We ran r²SCAN+rVV10 on NbAsSe₅ (P2₁/m, No. 11) and found that its bulk resistivity times mean free path along the axis where the product is largest is 221 ×10⁻¹⁶ Ω m².